Cu (111), bare, reaction Hf(OiPr)4 → C12H27HfO4* + H* (by C-H scission; Hf(OiPr)4 = tetraisopropoxohafnium) at a full inhibitor layer of acetylacetone (enol) (bound by Hacac → C5H7O2* + ½ H2; 2.7 per nm²), at a gas pressure of 10 Pa, in a 1.48 nm² simulation cell by transition-state theory on r2SCAN+rVV10 (remark: not checked against measurements; an unconfirmed saddle; the inhibitors move aside, over an unknown barrier; with estimated vibrations) -> log10 of the first-order pre-exponential factor for reaction of the adsorbed species in s⁻¹ at 250 °C 13.7, base-10 logarithm of the unimolecular rate constant from the adsorbed state in s⁻¹ at 250 °C 4.6
a-HfO2 slab with 6.7 surface OH per nm², reaction O-H* + LaCp3 → O-La(C5H5)2* + CpH (LaCp3 = tris(cyclopentadienyl)lanthanum) at a full inhibitor layer of aniline (bound by aniline + OH* → C6H6N* + H2O; 4.2 per nm²), less one molecule per cell,, at a gas pressure of 10 Pa, in a 1.19 nm² simulation cell by transition-state theory on r2SCAN+rVV10 (remark: not checked against measurements; a surface atom is drawn up, over an unknown barrier; an unconfirmed saddle; one patch of a glass that a learned potential made; with estimated vibrations) -> log10 of the first-order pre-exponential factor for reaction of the adsorbed species in s⁻¹ at 250 °C 13.7, base-10 logarithm of the unimolecular rate constant from the adsorbed state in s⁻¹ at 250 °C -7.1
W (110), bare, reaction [C6H5N]H* + MoO2(acac)2 → [C6H5N]MoO2(acac)* + Hacac (MoO2(acac)2 = bis(acetylacetonato)dioxomolybdenum) at a full inhibitor layer of aniline (bound by aniline → C6H6N* + ½ H2; 2.7 per nm²), at a gas pressure of 10 Pa, in a 1.48 nm² simulation cell by transition-state theory on r2SCAN+rVV10 (remark: not checked against measurements; from a constrained structure, not a true saddle; with estimated vibrations) -> log10 of the first-order pre-exponential factor for reaction of the adsorbed species in s⁻¹ at 250 °C 13.1, base-10 logarithm of the unimolecular rate constant from the adsorbed state in s⁻¹ at 250 °C -3.4